Calculated properties

1. GaIn₃Se₂S₂ [#156], -3% biaxial strain in the (0001) plane: PBE+D3(BJ) hole mass (harmonic mean over directions) 0.329 m_e, energy relative to the unstrained cell 14.71 meV/atom, mean in-plane stress, positive in tension -3.046 GPa
2. 3R-MoSSe, +2% uniaxial strain along [11-20]: rev-vdW-DF2 hole mass (harmonic mean over directions) 0.796 m_e, energy relative to the unstrained cell 4.052 meV/atom, uniaxial stress, positive in tension 3.289 GPa
3. Bi₂Sb₄Se₆Te₃, sheet: PBE+D3(BJ) hole mass (harmonic mean over directions) 0.760 m_e
4. InGa3Se3S [P3m1], +1.5% uniaxial strain along [0001]: PBE+D3(BJ) hole mass (harmonic mean over directions) 0.270 m_e
5. Pb₂ZrTiO₆ (lead zirconate titanate 50/50) [#25]: PBEsol+U (remark: doubtful) hole mass (harmonic mean over directions) 0.566 m_e
6. AlIn3P4 [P-43m], +2% uniaxial strain along [110], other dimensions held: GGA-PBEsol hole mass (harmonic mean over directions) 0.242 m_e, energy relative to the unstrained cell 3.664 meV/atom, uniaxial stress, positive in tension 2.410 GPa
7. InK₃Cl₆ [#225], at 1.5 GPa: r2SCAN meta-GGA (remark: doubtful) hole mass (harmonic mean over directions) 1.947 m_e
8. Al₂GaInSe₆ [#8], +2.4% biaxial strain in the (001) plane, other dimensions held: DFT-LDA (remark: doubtful) hole mass (harmonic mean over directions) 0.707 m_e